| Crystal | Space group | System | Method | Remark | Result |
|---|---|---|---|---|---|
| baddeleyite-type hafnium(IV) oxide | - | Ir_i, charge +2, spin 1/2, about Ci symmetry, nucleus: O with 3 Hf at 2.04 to 2.12 Å, 4.99 Å from the atom with the most spin, mean of 2 alike | HSE06 | - | ¹⁷O isotropic hyperfine coupling constant -1.20 MHz; electron–nuclear dipolar coupling constant T for ¹⁷O (A∥ = A_iso + 2T) -0.68 MHz; eQV_zz/h at the ¹⁷O nucleus -0.80 MHz; quadrupolar asymmetry parameter η_Q 0.76; spin density integrated over the atom's Voronoi cell 0.004 electrons; p-orbital spin population in the atom's PAW sphere 0.003 electrons |
| B1 magnesium monoxide | - | (N_O–Ga_Mg) defect complex, charge +1, spin 1/2, about C2v symmetry, nucleus: O with 1 Ga at 2.06 Å and 5 Mg at 2.11 to 2.18 Å, 2.88 Å from the atom with the most spin, mean of 4 alike | HSE06 | - | ¹⁷O isotropic hyperfine coupling constant -0.33 MHz; electron–nuclear dipolar coupling constant T for ¹⁷O (A∥ = A_iso + 2T) -2.11 MHz; eQV_zz/h at the ¹⁷O nucleus -2.26 MHz; quadrupolar asymmetry parameter η_Q 0.05; spin density integrated over the atom's Voronoi cell 0.009 electrons; p-orbital spin population in the atom's PAW sphere 0.009 electrons |
| corundum (aluminum(III) oxide) | - | (Cu_i–N_O) defect complex, charge +1, spin 1/2, about C1 symmetry, nucleus: O with 4 Al at 1.92 to 2.09 Å and 1 Cu at 2.04 Å, 2.04 Å from the atom with the most spin, mean of 2 alike | DD-PBE0 on HSE06 geometries | - | ¹⁷O isotropic hyperfine coupling constant -15.7 MHz; electron–nuclear dipolar coupling constant T for ¹⁷O (A∥ = A_iso + 2T) -5.82 MHz; eQV_zz/h at the ¹⁷O nucleus 1.81 MHz; spin density integrated over the atom's Voronoi cell 0.025 electrons |
| monoclinic zirconium(IV) oxide | - | (Ti_Zr–Ge_Zr) defect complex, charge +1, spin 1/2, about C1 symmetry, nucleus: O with 3 Zr at 2.06 to 2.16 Å, 2.78 Å from the atom with the most spin | HSE06 | a lower, rearranged state exists | ¹⁷O isotropic hyperfine coupling constant -4.85 MHz; electron–nuclear dipolar coupling constant T for ¹⁷O (A∥ = A_iso + 2T) -4.88 MHz; eQV_zz/h at the ¹⁷O nucleus -0.56 MHz; quadrupolar asymmetry parameter η_Q 0.29; spin density integrated over the atom's Voronoi cell 0.027 electrons; spin-up minus spin-down s occupation in the atom's PAW sphere 0.001 electrons |
| β-Ga2O3 | C2/m | Os on Ga's site, charge +1, spin 1, on the Ga site with 6 O at a mean 2.00 Å, about Cs symmetry, nucleus: O with 3 Ga at 1.90 to 2.17 Å and 1 Os at 1.98 Å, 1.98 Å from the atom with the most spin | PBEsol on HSE06 geometries | - | ¹⁷O isotropic hyperfine coupling constant 0.21 MHz; electron–nuclear dipolar coupling constant T for ¹⁷O (A∥ = A_iso + 2T) 3.18 MHz; eQV_zz/h at the ¹⁷O nucleus -2.38 MHz; spin density integrated over the atom's Voronoi cell 0.090 electrons |
| ordered Hf0.5Zr0.5O2 | Pc | (N_O–N_O) defect complex, polar orthorhombic phase, Hf and Zr in alternate (001) planes, charge +1, spin 1/2, on the O site with 1 Hf and 2 Zr at a mean 2.11 Å and the O site with 1 Hf and 2 Zr at a mean 2.11 Å, about C1 symmetry, nucleus: O with 2 Zr at 2.11 to 2.34 Å and 2 Hf at 2.14 to 2.16 Å, 2.53 Å from the atom with the most spin | PBEsol on HSE06 geometries | - | ¹⁷O isotropic hyperfine coupling constant -5.19 MHz; electron–nuclear dipolar coupling constant T for ¹⁷O (A∥ = A_iso + 2T) -1.77 MHz; eQV_zz/h at the ¹⁷O nucleus -1.29 MHz; spin density integrated over the atom's Voronoi cell 0.009 electrons |
| hexagonal lanthanum sesquioxide | - | Fe_La, charge 0, spin 5/2, about C3v symmetry, nucleus: O with 1 Fe at 1.93 Å and 3 La at 2.37 Å, 1.93 Å from the atom with the most spin | DD-PBE0 on HSE06 geometries | - | ¹⁷O isotropic hyperfine coupling constant -11.9 MHz; electron–nuclear dipolar coupling constant T for ¹⁷O (A∥ = A_iso + 2T) -2.92 MHz; eQV_zz/h at the ¹⁷O nucleus -2.16 MHz; spin density integrated over the atom's Voronoi cell 0.191 electrons |
| α-quartz SiO2 | P3221 | Al on Si's site next to S on O's site, charge 0, spin 1/2, about C1 symmetry, nucleus: O with 1 Si at 1.59 Å and 1 Al at 1.71 Å, 2.85 Å from the atom with the most spin | DD-PBE0 on HSE06 geometries | - | ¹⁷O isotropic hyperfine coupling constant -13.4 MHz; electron–nuclear dipolar coupling constant T for ¹⁷O (A∥ = A_iso + 2T) -5.57 MHz; eQV_zz/h at the ¹⁷O nucleus -3.55 MHz; spin density integrated over the atom's Voronoi cell 0.032 electrons |
| cubic yttrium sesquioxide | Ia-3 | (V_Y–V_O) defect complex, charge 0, spin 1/2, on the Y site with 6 O at a mean 2.28 Å, about C1 symmetry, nucleus: O with 3 Y at 2.28 to 2.39 Å, with the most spin | HSE06 | this charge is never the stable one | ¹⁷O isotropic hyperfine coupling constant -42.4 MHz; electron–nuclear dipolar coupling constant T for ¹⁷O (A∥ = A_iso + 2T) -128 MHz; eQV_zz/h at the ¹⁷O nucleus -15.4 MHz; quadrupolar asymmetry parameter η_Q 0.04; spin density integrated over the atom's Voronoi cell 0.888 electrons; spin-up minus spin-down s occupation in the atom's PAW sphere 0.012 electrons |
| rutile (titanium(IV) oxide) | - | Ir_Ti, charge +1, spin 1, about D2h symmetry, nucleus: O with 3 Ti at 1.94 to 1.97 Å, 4.08 Å from the atom with the most spin, mean of 8 alike | HSE06 | - | ¹⁷O isotropic hyperfine coupling constant -0.41 MHz; electron–nuclear dipolar coupling constant T for ¹⁷O (A∥ = A_iso + 2T) -0.45 MHz; eQV_zz/h at the ¹⁷O nucleus 1.70 MHz; quadrupolar asymmetry parameter η_Q 0.87; spin density integrated over the atom's Voronoi cell 0.004 electrons; p-orbital spin population in the atom's PAW sphere 0.003 electrons |
| rutile germanium(IV) oxide | P4_2/mnm | (N_O–Al_Ge) defect complex, charge +1, spin 1/2, about C1 symmetry, nucleus: O with 3 Ge at 1.88 to 1.92 Å, 2.98 Å from the atom with the most spin | PBEsol on HSE06 geometries | this charge is never the stable one | ¹⁷O isotropic hyperfine coupling constant -1.77 MHz; electron–nuclear dipolar coupling constant T for ¹⁷O (A∥ = A_iso + 2T) -1.99 MHz; eQV_zz/h at the ¹⁷O nucleus 7.73 MHz; spin density integrated over the atom's Voronoi cell 0.012 electrons |